Se at the Te position (Se_Te) in Y4As3Te in No. 194 (1-in-6 replacement) was studied in r2SCAN+SOC (remark: doubtful: it includes the strain energy of another functional's geometry), where its substitution energy equals -0.67 eV.
S substituting for P (site 3 of 4) in AlB3P4 in R3m (1 in 16) was studied in HSE06 hybrid DFT, where its substitution energy equals -0.32 eV.